r2SCAN+rVV10 predicts that (0001)-oriented wurtzite Al₀.₇₅Y₀.₂₅N between short-circuited nitrogen-terminated TaN(111) electrodes (t = 8 cation layers, cation-ordered alloy (minority species in zigzag chains), TaN (B1) strained to lattice-match the film, abrupt monodomain model, P directed toward this interface) (remark: not checked against measurements; the electrode is strained by up to 7.8%; an electrode reconstructed) has an area-normalised count of contacts from film aluminum to electrode tantalum of 8.1 per nm², a shortest contact distance between film Al and electrode Ta atoms of 3.39 Å, an average Al(film)–Ta(electrode) contact distance of 3.43 Å, an area-normalised count of contacts from film yttrium to electrode tantalum of 8.1 per nm², a shortest contact distance between film Y and electrode Ta atoms of 3.54 Å and an average Y(film)–Ta(electrode) contact distance of 3.64 Å.